DFT results

orthorhombic C3Si2Ti (space group Imm2), (010)-oriented surface, 9.6 Å thick film / PBEsol+DMFT / calculated band gap 0.3 eV
orthorhombic AuTa2W (space group Ama2) / HSE / calculated band gap 0.0 eV
monoclinic ClCs2HO (space group P2_1/m) / HISS / calculated band gap 5.8 eV
hexagonal Ga5IrZr3 (space group P-62m), (10-10)-oriented surface, 11.5 Å thick film / BEEF-vdW / calculated band gap 0.0 eV
Ca6AgGa5 (space group Cmmm), (100) surface, 7.7 Å film / HSE / calculated band gap 0.0 eV
monoclinic BaCs2S4Sn2 (space group C2/m), (010)-oriented surface, 6.2 Å thick film / HISS / calculated band gap 2.6 eV
rhombohedral As3Ga3InP (space group R3m) / GGA-PBEsol / calculated band gap 0.0 eV
tetragonal Ge2MoSi2W (space group P4/mmm) / HSE / calculated band gap 0.0 eV